Simulation summary

LAK on r2SCAN geometries predicts that an O atom (bonded to 4 In; 3.96 Å from the defect) at interstitial H (charge -1; as a hydroxyl; nearest metals Zn at 2.4 Å, In at 2.5 Å, Zn at 2.7 Å, In at 2.8 Å and In at 3.0 Å) in a-InGaZnO (In:Ga:Zn = 4:1:1) (remark: such values missed their lab check; a learned potential made the glass; it may ionize in a larger cell; metals trap two of the electrons, and in HSE06 such forms are almost never as stable as charge +1) has a quadrupole coupling C_Q of ¹⁷O of -2.66 MHz.
r²SCAN gives an O atom (bonded to 1 In and 3 Zn at 1.96 to 2.18 Å) in amorphous In-Ga-Zn oxide (In:Ga:Zn = 1:1:4) (defect-free, quenched sample 5) (remark: such values missed their lab check; a learned potential made the glass) a quadrupole coupling C_Q of ¹⁷O of -1.37 MHz and a field-gradient asymmetry η of 0.88.
HSE06 on r2SCAN geometries predicts that an O atom (neighbours Ga at 1.84 Å (which has 4 O), Zn at 2.04 Å (5 O), In at 2.15 Å (5 O), In at 2.50 Å (5 O); 2.38 Å from the defect) at an O vacancy with one H 4.3 Å away (charge +1; as H on metal; the missing O was bonded to 3 Ga and 1 Zn; the metals nearest to the vacant site are Ga at 2.1 Å, Zn at 2.2 Å, Ga at 2.4 Å, Ga at 2.5 Å and Ga at 3.1 Å) in amorphous InGaZnO4 of low density (5.53 g/cm³) (remark: such values missed their lab check; a learned potential made the glass; the structure isn't a minimum in HSE06) has a quadrupole coupling C_Q of ¹⁷O of 3.76 MHz and a field-gradient asymmetry η of 0.70.
r²SCAN predicts that an O atom (bonded to 4 Zn at 1.91 to 2.05 Å) in amorphous indium-zinc oxide (1:5 In:Zn) (quenched sample no. 4, free of defects) (remark: such values missed their lab check; a learned potential made the glass) has a quadrupole coupling C_Q of ¹⁷O of 1.81 MHz and a field-gradient asymmetry η of 0.89.
r²SCAN predicts that an O atom (bonded to 2 Ga and 1 Zn at 1.83 to 2.00 Å) (the lower in coupling of 2 such) in amorphous gallium-zinc oxide (1:2 Ga:Zn) (quenched sample no. 4, free of defects) (remark: such values missed their lab check; a learned potential made the glass) has a quadrupole coupling C_Q of ¹⁷O of 4.34 MHz and a field-gradient asymmetry η of 0.73.
HSE06 on r2SCAN geometries gives an O atom (neighbours Ga at 1.84 Å (which has 4 O), Ga at 1.94 Å (3 O), Ga at 1.98 Å (3 O); 2.49 Å from the defect) at an O vacancy with one H 2.0 Å away (charge -1; as H on metal; the missing O was bonded to 3 Ga; the metals nearest to the vacant site are Ga at 1.2 Å, Ga at 1.5 Å, Ga at 2.9 Å, Ga at 3.3 Å and Ga at 3.5 Å) in amorphous gallium-zinc oxide (5:1 Ga:Zn) (remark: such values missed their lab check; a learned potential made the glass; metals trap two of the electrons; includes a lasting rearrangement of the glass) a quadrupole coupling C_Q of ¹⁷O of 6.07 MHz and a field-gradient asymmetry η of 0.48.
LAK on r2SCAN geometries gives an O atom (bonded to 3 Ga; 3.16 Å from the defect) (the lower in coupling of 2 such) at interstitial H (charge -1; as a hydroxyl; nearest metals Ga at 2.3 Å, Ga at 2.8 Å, Ga at 2.8 Å, Ga at 2.8 Å and Ga at 3.2 Å) in amorphous indium-gallium oxide (1:5 In:Ga) (remark: such values missed their lab check; a learned potential made the glass; the structure isn't a minimum in HSE06; metals trap two of the electrons, and in HSE06 such forms are almost never as stable as charge +1) a quadrupole coupling C_Q of ¹⁷O of 4.87 MHz.
HSE06 on r2SCAN geometries gives an O atom (bonded to 1 In, 1 Ga and 1 Zn at 1.82 to 2.12 Å) in a-InGaZnO (In:Ga:Zn = 1:4:1) (quenched sample no. 5, free of defects) (remark: such values missed their lab check; a learned potential made the glass) a quadrupole coupling C_Q of ¹⁷O of 5.45 MHz.
r²SCAN gives an O atom (bonded to 1 In and 3 Ga; 2.81 Å from the defect) at interstitial H (charge +1; as a hydroxyl; nearest metals Ga at 2.4 Å, In at 2.6 Å, In at 2.7 Å, In at 2.9 Å and Ga at 3.1 Å) in amorphous In-Ga oxide (In:Ga = 1:2) (remark: such values missed their lab check; a learned potential made the glass) a quadrupole coupling C_Q of ¹⁷O of -2.53 MHz and a field-gradient asymmetry η of 0.81.
r²SCAN predicts that an O atom (bonded to 3 Ga at 1.86 to 1.95 Å) in am-Ga₂O₃ (quenched sample no. 5, free of defects) (remark: such values missed their lab check; a learned potential made the glass) has a quadrupole coupling C_Q of ¹⁷O of 5.37 MHz and a field-gradient asymmetry η of 0.48.
LAK on r2SCAN geometries predicts that an O atom (bonded to 2 In and 2 Zn; 3.17 Å from the defect) at interstitial H (charge +1; as a hydroxyl; nearest metals In at 2.4 Å, Zn at 2.5 Å, Zn at 2.6 Å, In at 2.6 Å and In at 2.6 Å) in amorphous In-Ga-Zn oxide (In:Ga:Zn = 3:1:1) (remark: such values missed their lab check; a learned potential made the glass) has a quadrupole coupling C_Q of ¹⁷O of 2.90 MHz.
HSE06 on r2SCAN geometries gives an O atom (bonded to 3 Ga; 3.64 Å from the defect) at interstitial H (charge -1; as H on metal; nearest metals Zn at 1.7 Å, Ga at 1.8 Å, Zn at 3.1 Å, Zn at 3.2 Å and Ga at 3.2 Å) in amorphous gallium-zinc oxide (1:1 Ga:Zn) (remark: such values missed their lab check; a learned potential made the glass; usually not the lowest form at this charge) a quadrupole coupling C_Q of ¹⁷O of 5.64 MHz.
HSE06 on r2SCAN geometries predicts that an O atom (bonded to 2 In and 1 Ga at 1.97 to 2.17 Å) in amorphous indium-gallium oxide (3:1 In:Ga) (quenched sample no. 7, free of defects) (remark: such values missed their lab check; a learned potential made the glass) has a quadrupole coupling C_Q of ¹⁷O of 4.84 MHz.
LAK on r2SCAN geometries gives an O atom (bonded to 1 In, 2 Ga and 1 Zn; 3.21 Å from the defect) at an O vacancy (charge 0; the missing O was bonded to 1 In and 2 Zn; nearest metals Zn at 1.6 Å, Zn at 1.6 Å, In at 2.1 Å, Zn at 2.8 Å and In at 3.0 Å) in a-InGaZnO (In:Ga:Zn = 1:1:2) (remark: such values missed their lab check; a learned potential made the glass) a quadrupole coupling C_Q of ¹⁷O of 1.94 MHz.
LAK on r2SCAN geometries predicts that an O atom (bonded to 1 Ga and 2 Zn; 3.14 Å from the defect) at an O vacancy holding one H (charge +1; as H on metal; the missing O was bonded to 1 Ga and 3 Zn; nearest metals Ga at 1.8 Å, Zn at 2.1 Å, Zn at 2.6 Å, Zn at 2.8 Å and Ga at 3.2 Å) in amorphous gallium-zinc oxide (1:5 Ga:Zn) (remark: such values missed their lab check; a learned potential made the glass) has a quadrupole coupling C_Q of ¹⁷O of 3.45 MHz.
r²SCAN gives an O atom (bonded to 1 In and 2 Ga; 2.80 Å from the defect) at an O vacancy (charge +2; the missing O was bonded to 3 In and 1 Ga; nearest metals In at 2.3 Å, Ga at 2.4 Å, In at 2.5 Å, In at 3.2 Å and Ga at 3.5 Å) in amorphous In-Ga oxide (In:Ga = 2:1) (remark: such values missed their lab check; a learned potential made the glass) a quadrupole coupling C_Q of ¹⁷O of 4.52 MHz and a field-gradient asymmetry η of 0.22.
r²SCAN predicts that an O atom (bonded to 3 Ga; 3.05 Å from the defect) at an O vacancy holding one H (charge +1; as H on metal; the missing O was bonded to 1 In, 1 Ga and 2 Zn; nearest metals Zn at 1.9 Å, Zn at 2.0 Å, Ga at 2.4 Å, In at 2.4 Å and Zn at 2.9 Å) in a-InGaZnO (In:Ga:Zn = 1:3:6) (remark: such values missed their lab check; a learned potential made the glass) has a quadrupole coupling C_Q of ¹⁷O of 4.81 MHz and a field-gradient asymmetry η of 0.64.
HSE06 on r2SCAN geometries predicts that an O atom (bonded to 3 In and 1 Zn; 3.40 Å from the defect) at an O vacancy with one H 3.8 Å away (charge -1; as H on metal; the missing O was bonded to 1 Ga and 2 Zn; the metals nearest to the vacant site are In at 1.6 Å, In at 1.8 Å, Zn at 1.9 Å, Zn at 3.5 Å and In at 3.6 Å) in amorphous In-Ga-Zn oxide (In:Ga:Zn = 5:1:3) (remark: such values missed their lab check; a learned potential made the glass; it may ionize in a larger cell; metals trap two of the electrons, and in HSE06 such forms are almost never as stable as charge +1) has a quadrupole coupling C_Q of ¹⁷O of 1.80 MHz.
HSE06 on r2SCAN geometries gives an O atom (bonded to 2 Ga and 1 Zn at 1.81 to 1.91 Å) in amorphous gallium-zinc oxide (2:1 Ga:Zn) (quenched sample no. 7, free of defects) (remark: such values missed their lab check; a learned potential made the glass) a quadrupole coupling C_Q of ¹⁷O of 5.64 MHz.
r²SCAN predicts that an O atom (bonded to 2 In and 2 Zn; 2.57 Å from the defect) at interstitial H (charge -1; as a hydroxyl; nearest metals Zn at 2.5 Å, Zn at 2.6 Å, Zn at 2.6 Å, In at 2.7 Å and In at 2.7 Å) in amorphous indium-zinc oxide (1:2 In:Zn) (remark: such values missed their lab check; a learned potential made the glass; it may ionize in a larger cell; metals trap two of the electrons, and in HSE06 such forms are almost never as stable as charge +1; includes a lasting rearrangement of the glass) has a quadrupole coupling C_Q of ¹⁷O of -2.47 MHz and a field-gradient asymmetry η of 0.58.
r²SCAN predicts that an O atom (bonded to 1 In, 1 Ga and 1 Zn; 2.62 Å from the defect) at interstitial H (charge -1; as H on metal; nearest metals In at 1.8 Å, Ga at 2.5 Å, Zn at 2.7 Å, In at 3.0 Å and Ga at 3.1 Å) in a-InGaZnO (In:Ga:Zn = 3:2:1) (remark: such values missed their lab check; a learned potential made the glass; usually not the lowest form at this charge) has a quadrupole coupling C_Q of ¹⁷O of 5.20 MHz and a field-gradient asymmetry η of 0.62.
r²SCAN predicts that an O atom (bonded to 3 Ga; 2.89 Å from the defect) at an O vacancy holding one H (charge +1; as H on metal; the missing O was bonded to 2 In and 2 Ga; nearest metals Ga at 1.9 Å, Ga at 2.2 Å, In at 2.4 Å, In at 2.4 Å and Zn at 3.5 Å) in amorphous In-Ga-Zn oxide (In:Ga:Zn = 2:3:1) (remark: such values missed their lab check; a learned potential made the glass) has a quadrupole coupling C_Q of ¹⁷O of 6.35 MHz and a field-gradient asymmetry η of 0.20.
r²SCAN gives an O atom (bonded to 2 In and 2 Ga; 3.53 Å from the defect) at an O vacancy holding one H (charge +1; as H on metal; the missing O was bonded to 2 In and 2 Ga; nearest metals Ga at 2.1 Å, In at 2.2 Å, Ga at 2.4 Å, In at 2.9 Å and In at 3.4 Å) in amorphous indium-gallium oxide (1:1 In:Ga) (remark: such values missed their lab check; a learned potential made the glass; the structure isn't a minimum in HSE06) a quadrupole coupling C_Q of ¹⁷O of -3.39 MHz and a field-gradient asymmetry η of 0.42.
LAK on r2SCAN geometries predicts that an O atom (bonded to 2 In and 1 Zn; to 3 In and 1 Zn without the defect; 3.49 Å from the defect) at an O vacancy (charge 0; the missing O was bonded to 3 In and 1 Zn; nearest metals In at 2.1 Å, Zn at 2.1 Å, In at 2.1 Å, In at 2.4 Å and In at 3.8 Å) in amorphous indium-zinc oxide (5:1 In:Zn) (remark: such values missed their lab check; a learned potential made the glass; it may ionize in a larger cell) has a quadrupole coupling C_Q of ¹⁷O of 3.10 MHz.